CsZr6O6N3 [P-31m]; DFT (r2SCAN); formation energy: -2.72 eV/atom
ScLi₂O₂F [Pmmn]; DFT (r2SCAN); formation energy: -3.19 eV/atom
Ti₂SrRaO₆ [Pm-3m]; r2SCAN+rVV10; formation energy: -3.43 eV/atom
Zn₂GeTe₄ [I-42m]; r2SCAN+rVV10; formation energy: -0.31 eV/atom
luzonite-type In₀.₂₅Ga₀.₇₅P; hybrid DFT (HSE06); formation energy: -0.45 eV/atom
2H-CuFeO2 [P63/mmc]; DFT (r2SCAN); formation energy: -1.22 eV/atom; vs lab value: CuFeO2 (hexagonal): formation enthalpy -513 kJ/mol (298 K)
CrMo7S14 [R3]; r2SCAN+rVV10; formation energy: -0.89 eV/atom
Zr₂Sc₃KS₆ [P-3m1]; DFT (r2SCAN); formation energy: -1.91 eV/atom
NiMo₄Ge₃ [I4/mcm]; DFT (r2SCAN); formation energy: -0.14 eV/atom
Nd3AlBr3 [Pm-3m]; r2SCAN+rVV10; formation energy: -1.44 eV/atom
Ag₂₃HgAs₇O₃₂S [P1]; hybrid DFT (HSE06); formation energy: -0.68 eV/atom
GaKTe₂ [C2/c]; r2SCAN+rVV10; formation energy: -0.82 eV/atom
Ge₃Se₅ [P-3m1]; DFT (PBEsol); formation energy: -0.20 eV/atom
RhCoBeO₄ [P4₁22]; DFT (r2SCAN); formation energy: -1.55 eV/atom
IrMg₂H₅ [P4/nmm]; HSEsol; formation energy: -0.50 eV/atom
HgCa₇O₈ [Fm-3m]; DFT (r2SCAN); formation energy: -2.86 eV/atom
K6Ba2Pt15 [R-3m]; DFT (r2SCAN); formation energy: -0.44 eV/atom
In₂BiYS₆ [Pmn2₁]; r2SCAN+rVV10; formation energy: -1.06 eV/atom
Be₁₃C₅N₂ [Pnnm]; DFT (r2SCAN); formation energy: -0.49 eV/atom
Hf₁₂CsB₂₇ [P6/mmm]; DFT (r2SCAN); formation energy: -0.90 eV/atom
Zr₄Cu₃N₄S₄ [R-3m]; DFT (r2SCAN); formation energy: -1.35 eV/atom
Al₄Re₇Mo [P4mm]; DFT (r2SCAN); formation energy: -0.23 eV/atom
Ni₇Er₃B₂ [P6₃/mmc]; DFT (r2SCAN); formation energy: -0.55 eV/atom
Co₁₆Zr₆Ge₇ [Fm-3m]; DFT (r2SCAN); formation energy: -0.40 eV/atom